Computed values

With ωB97M-V//ωB97X-D3(BJ), we obtain for the electron-attachment-induced cleavage of vapor-phase HfCl₃Br into neutral HfCl₃ and the atomic bromine anion (remark: not checked against measurements) a thermochemical threshold energy at 0 K of 1.22 eV.